DFT results

Formula  Symmetry  Functional  Mean net atomic charge of Sr from Bader analysis [e]  Mean net atomic charge of H from Bader analysis [e]
cotunnite-type SrH₂  Pnma  r²SCAN  1.49  -0.74